First-principles data

When PbCsI2Br [Cmc21, No. 36] is calculated with hybrid DFT (HSE06) (remark: doubtful: it includes the strain energy of another functional's geometry), the energy of mixing from CsPbI3 and CsPbBr3 in the Cmcm structure is 12.74 meV/atom.